Compound, Symmetry, Case, Theory, Mean isomer shift δ (vs. α-Fe) [mm/s]
LiFe₃O₄, #2, Mössbauer hyperfine parameters of 57Fe, DFT (r2SCAN), 0.84